First-principles data

Compound, System, Theory, Remark, Areal number density of film N to electrode Ti contacts [per nm²], Minimum distance between N in the film and Ti in the electrode [Å], "Average N–Ti contact length (N in the film, Ti in the electrode) [Å]", Areal number density of film Al to electrode Ti contacts [per nm²], Minimum distance between Al in the film and Ti in the electrode [Å], "Average Al–Ti contact length (Al in the film, Ti in the electrode) [Å]"
a shorted capacitor of wurtzite Al0.67Sc0.33N (0001) between Ti-ended TiN(111) electrodes, "8 cation planes thick, ordered alloy with zigzag chains of the rarer cation, rock-salt TiN strained to fit the film, abrupt single-domain model, with 1/3 N removed and 1/3 O added for each outermost cation at its top interface, polarized toward the top interface, at the interface that the polarization points away from", r²SCAN+rVV10, not checked against measurements; the electrode is strained by up to 5.6%, 25.3, 2.24, 2.31, 14.5, 2.63, 2.86